1. Mg3ZnO4 (space group Cmmm): DFT-HSE06 computed minimum direct band gap 5.34 eV, theoretical density 4.47 g/cc, ΔE vs. competing phases 30 meV per atom
2. HgZn3S4 (space group I-42m): DFT-HSE06 computed minimum direct band gap 2.38 eV, computed Eg^SOC 2.36 eV